Computed values

Q: What does r²SCAN+rVV10 give for K$_2$LiCdBr$_5$ (potassium lithium cadmium bromide) (Cmc2$_1$)?
A: The convex hull distance ΔE$_{hull}$ is 9 meV/atom, the cohesive energy (E$_{coh}$) is 2.98 eV per atom and the mass density is 3.78 g/cc.

Q: What does r2SCAN give for MgRh$_3$Si$_7$ (magnesium rhodium silicide) (R-3c)?
A: The density of states at the Fermi level is 0.24 per eV per atom.

Task: estimate the r2SCAN result for intermetallic Ca$_8$IrIn$_2$ (C2/m).
Answer: C$_{46}$ 4.4 GPa

Task: estimate the r2SCAN result for Sc2Rh2Ga3 (C2/m).
Answer: modulus of rigidity (G) 48.1 GPa, Young's modulus 128 GPa, negative ratio of transverse to axial strain 0.33, mass density 7.17 g/cc, bulk modulus of elasticity 120 GPa and universal anisotropy index A^U 1.1

Q: What does HSE06 give for K2YUS4 (P2/m)?
A: The calculated E$_g$^dir is 0.68 eV.

Task: estimate the r2SCAN result for Ti4V3Fe5 (Amm2).
Answer: distance between the nearest vanadium and iron atoms 2.33 Å, shortest Fe–Fe distance 2.36 Å, distance between the nearest titanium and iron atoms 2.80 Å and distance between the nearest titanium and vanadium atoms 2.80 Å

Task: estimate the r²SCAN+rVV10 result for TeF$_6$ (Pnma).
Answer: C$_{11}$ 29.3 GPa, C$_{12}$ 5.0 GPa, C$_{13}$ 5.6 GPa, C$_{22}$ 30.3 GPa, C$_{23}$ 7.0 GPa and C$_{33}$ 29.2 GPa

Task: estimate the r²SCAN+rVV10 shifted to the HSE06 gap result for SrYCuTe2S (Cmcm).
Answer: refractive index extrapolated to infinite wavelength 2.80, optical dielectric constant 7.85, refractive index n (λ = 589 nm) 3.21, Δn (long-wavelength limit) 0.078, birefringence at 589 nm 0.246 and energy at which direct absorption first reaches 1 per micrometre 1.79 eV